First-principles data

## Hf3O(11-20) (space group P6_322, no. 182), 5.5 Å film
r²SCAN+D3(BJ) results
remark: doubtful: it includes the strain energy of another functional's geometry
surface energy: 2.7 J/m^2

## HfNb2B4 (space group Immm), (010) surface, 8.3 Å film
PET-OMAD-S (machine-learned potential) results
surface energy: 3.6 J/m^2

## Mo3Nb2(110) (space group P4/mmm, no. 123), 6.7 Å film
r²SCAN+SOC results
remark: doubtful: it includes the strain energy of another functional's geometry
surface energy: 2.9 J/m^2

## Bi2CuCs5(11-20) (space group R-3m, no. 166), 9.7 Å film
HSE06 results
surface energy: 0.2 J/m^2

## Cu2ZnAl2 (space group Pmmn), (100) surface, 4.1 Å film
HSE06 results
remark: doubtful: it includes the strain energy of another functional's geometry
surface energy: 1.2 J/m^2

## WNb2Si2(101) (space group P4/mbm, no. 127), 9.3 Å film
HISS+SOC results
remark: doubtful: it includes the strain energy of another functional's geometry
surface energy: 2.7 J/m^2

## K2CsAt3(11-20) (space group P-3m1, no. 164), 10.4 Å film
r2SCAN results
surface energy: 0.2 J/m^2

## ZrMgSe2(11-20) (space group P6_3/mmc, no. 194), 9.3 Å film
r²SCAN+D3(BJ)+SOC results
remark: doubtful: it includes the strain energy of another functional's geometry
surface energy: 1.4 J/m^2

## Sn2Pd2Ba(100) (space group P4/nmm, no. 129), 7.1 Å film
r²SCAN+D3(BJ)-ATM results
surface energy: 0.9 J/m^2

## TaZr2SiC4(11-20) (space group P3m1, no. 156), 8.5 Å film
HSE06 results
remark: doubtful: it includes the strain energy of another functional's geometry
surface energy: 1.5 J/m^2

## Hf5CN4(110) (space group C2/m, no. 12), 12.1 Å film
LDA results
remark: doubtful: it includes the strain energy of another functional's geometry
surface energy: 3.3 J/m^2

## ZnCo2Hf2(100) (space group Immm, no. 71), 8.0 Å film
LDA results
remark: doubtful: it includes the strain energy of another functional's geometry
surface energy: 2.3 J/m^2

## Ba2Sn3O8 (space group C2/m), (110) surface, 5.7 Å film
PBEsol results
surface energy: 0.8 J/m^2

## GaNi2V(100) (space group I4/mmm, no. 139), 3.9 Å film
PET-OMat-S (machine-learned potential) results
surface energy: 1.7 J/m^2

## Al3Ni5(100) (space group Pbam, no. 55), 12.4 Å film
MACE-MPA-0 (machine-learned potential) results
surface energy: 2.3 J/m^2

## HgCaBr2(11-20) (space group R-3m, no. 166), 4.1 Å film
PBEsol results
surface energy: 0.2 J/m^2

## NiPt2Ru3(010) (space group Cm, no. 8), 5.4 Å film
r2SCAN results
remark: doubtful
surface energy: 2.6 J/m^2

## MnAlB (space group C2/m), (010) surface, 5.8 Å film
PBEsol results
surface energy: 2.7 J/m^2

## Cu6Ag(010) (space group Immm, no. 71), 5.2 Å film
EAM (force field) results
surface energy: 1.3 J/m^2

## Zn3Se2Te(010) (space group Cc, no. 9), 12.3 Å film
Stillinger-Weber (force field) results
surface energy: 0.8 J/m^2

## SnCuScSe2Te(110) (space group Cmcm, no. 63), 11.3 Å film
SCAN+rVV10 results
remark: doubtful: it includes the strain energy of another functional's geometry
surface energy: 0.5 J/m^2

## Sn2Al2Sr3(100) (space group Immm, no. 71), 4.5 Å film
rev-vdW-DF2 results
remark: doubtful: it includes the strain energy of another functional's geometry
surface energy: 0.8 J/m^2

## HfZrPd4In2 (space group P-6m2), (11-20) surface, 11.2 Å film
rev-vdW-DF2 results
remark: doubtful: it includes the strain energy of another functional's geometry
surface energy: 1.6 J/m^2

## Zn4CdS2Se3(11-20) (space group R3m, no. 160), 7.9 Å film
PET-OMat-S (machine-learned potential) results
surface energy: 0.3 J/m^2